First-principles data

## CuMo<sub>6</sub>Te<sub>6</sub> (C2/m)
r²SCAN+rVV10 results
electrons per atom (filled shells, Te 5p): 4.3
band centre from the Fermi level (filled shells, Te 5p): -2.95 eV

## Na<sub>2</sub>SrCaCl<sub>6</sub> (R3)
r²SCAN+rVV10 results
electrons per atom (filled shells, Cl 3p): 5.8
band centre from the valence band top (filled shells, Cl 3p): -0.84 eV

## MnSc2HfS6 (R3)
r2SCAN results
electrons per atom (filled shells, Mn 3d): 5.3
band centre from the valence band top (filled shells, Mn 3d): -2.55 eV
electrons per atom (filled shells, Sc 3d): 1.6
electrons per atom (filled shells, Hf 5d): 2.6
electrons per atom (filled shells, S 3p): 4.8
band centre from the valence band top (filled shells, S 3p): -2.56 eV

## PbInNpBr<sub>6</sub> (P-31c)
r²SCAN+U results
electrons per atom (filled shells, Np 6d): 1.7
electrons per atom (filled shells, Np 5f): 4.2
band centre from the valence band top (filled shells, Np 5f): -0.49 eV
electrons per atom (filled shells, Br 4p): 5.4
band centre from the valence band top (filled shells, Br 4p): -2.53 eV

## C<sub>2</sub>H<sub>8</sub>N<sub>4</sub>O<sub>4</sub>S<sub>2</sub> (P-1)
r²SCAN+rVV10 results
electrons per atom (filled shells, C 2p): 1.8
band centre from the valence band top (filled shells, C 2p): -6.78 eV
electrons per atom (filled shells, H 1s): 0.4
band centre from the valence band top (filled shells, H 1s): -8.55 eV
electrons per atom (filled shells, O 2p): 4.9
band centre from the valence band top (filled shells, O 2p): -4.42 eV

## AcOsSi<sub>2</sub> (P2<sub>1</sub>/m)
r2SCAN results
electrons per atom (filled shells, Si 3p): 2.7
band centre from the Fermi level (filled shells, Si 3p): -3.47 eV

## Ba2MgAu6Si (R-3m)
r2SCAN results
electrons per atom (filled shells, Ba 5p): 6.0
band centre from the Fermi level (filled shells, Ba 5p): -14.23 eV
electrons per atom (filled shells, Au 5d): 9.8
band centre from the Fermi level (filled shells, Au 5d): -4.81 eV
electrons per atom (filled shells, Si 3p): 3.3
band centre from the Fermi level (filled shells, Si 3p): -4.26 eV

## Cs<sub>2</sub>TaSI<sub>5</sub> (I4mm)
r²SCAN+rVV10 results
electrons per atom (filled shells, Cs 5p): 6.0
band centre from the valence band top (filled shells, Cs 5p): -7.71 eV
electrons per atom (filled shells, Ta 5d): 3.6
electrons per atom (filled shells, S 3p): 4.5
band centre from the valence band top (filled shells, S 3p): -2.23 eV
electrons per atom (filled shells, I 5p): 5.4

## SiTe (P-3m1)
r²SCAN+rVV10 results
electrons per atom (filled shells, Si 3p): 2.5
electrons per atom (filled shells, Te 5s): 1.8
band centre from the Fermi level (filled shells, Te 5s): -12.09 eV
electrons per atom (filled shells, Te 5p): 4.1
band centre from the Fermi level (filled shells, Te 5p): -3.86 eV

## GaCrNbO<sub>6</sub> (P4<sub>2</sub>nm)
r²SCAN+U results
electrons per atom (filled shells, Ga 4s): 0.5
band centre from the valence band top (filled shells, Ga 4s): -6.45 eV
electrons per atom (filled shells, Ga 4p): 0.7
band centre from the valence band top (filled shells, Ga 4p): -4.56 eV
electrons per atom (filled shells, Cr 3d): 3.9
band centre from the valence band top (filled shells, Cr 3d): -3.12 eV

## H<sub>2</sub>SO<sub>4</sub> (P2<sub>1</sub>/c)
r²SCAN+rVV10 results
electrons per atom (filled shells, H 1s): 0.4
band centre from the valence band top (filled shells, H 1s): -8.09 eV
electrons per atom (filled shells, S 3p): 1.3
band centre from the valence band top (filled shells, S 3p): -6.29 eV
electrons per atom (filled shells, O 2p): 4.8
band centre from the valence band top (filled shells, O 2p): -2.85 eV

## Ba<sub>3</sub>Sn<sub>2</sub>MoO<sub>9</sub> (C2/m)
r²SCAN+U results
electrons per atom (filled shells, Ba 5p): 5.9
band centre from the valence band top (filled shells, Ba 5p): -11.72 eV
electrons per atom (filled shells, Sn 5s): 0.6
band centre from the valence band top (filled shells, Sn 5s): -8.06 eV
electrons per atom (filled shells, Sn 5p): 0.9
band centre from the valence band top (filled shells, Sn 5p): -5.36 eV